Si5C [I-4m2] was studied in GGA-PBEsol, where its energy of formation equals 0.23 eV per atom. Within GGA-PBE, In4PSb3 [Cm] (remark: doubtful: it includes the strain energy of another functional's geometry) is found to have an energy of formation of -0.10 eV per atom.